First-principles data

Task: estimate the PBEsol result for MgZn2Te3 [P3m1] (remark: without LO-TO splitting).
Answer: top zone-centre optical mode 276 cm⁻¹

Q: What does r²SCAN give for Ba3Ga3Ge2SbO14 [No. 150] (remark: without LO-TO splitting)?
A: The top zone-centre optical mode is 826 cm⁻¹.

Task: estimate the HSE06 result for YNaSTe [R3m] (on the lattice of YInSTe) (remark: without LO-TO splitting).
Answer: top zone-centre optical mode 247 cm⁻¹

Task: estimate the MACE-MPA-0 (machine-learned potential) result for YPb2SbO6 [No. 12] (+3% shear strain between [001] and [010]) (remark: without LO-TO splitting).
Answer: top zone-centre optical mode 680 cm⁻¹

Task: estimate the SevenNet-l3i5 (machine-learned potential) result for Au2CdSiSeTe3 [Cm] (on the lattice of Ag2CdSiSeTe3) (remark: without LO-TO splitting).
Answer: top zone-centre optical mode 332 cm⁻¹

Q: What does PBEsol give for Sr2CdMoO6 [No. 87] (remark: without LO-TO splitting)?
A: The top zone-centre optical mode is 790 cm⁻¹.

Task: estimate the PET-OMat-S (machine-learned potential) result for MgNb2Ir3 [P4/mmm] (remark: without LO-TO splitting).
Answer: top zone-centre optical mode 309 cm⁻¹

As measured, unstrained SrF2 (fluorite, Fm-3m) has a highest zone-centre phonon of 383 cm⁻¹ (300 K).
Task: estimate the PBEsol result for cubic SrF2 (+1.5% shear strain between [001] and [110]) (remark: without LO-TO splitting).
Answer: top zone-centre optical mode 287 cm⁻¹

Q: What does PBEsol give for ScAgNiSn [No. 216] (remark: without LO-TO splitting)?
A: The top zone-centre optical mode is 216 cm⁻¹.

Task: estimate the PET-OMAD-S (machine-learned potential) result for Ba2CuSi [No. 160] (remark: without LO-TO splitting).
Answer: top zone-centre optical mode 251 cm⁻¹

Q: What does PBEsol give for Ta2HfB6 [No. 191] (remark: without LO-TO splitting)?
A: The top zone-centre optical mode is 843 cm⁻¹.

Q: What does PET-MAD-S 1.6 (machine-learned potential) give for Li2InAlSeS3 [P1] (+1.6% biaxial strain in the (001) plane, other dimensions held) (remark: without LO-TO splitting)?
A: The top zone-centre optical mode is 420 cm⁻¹.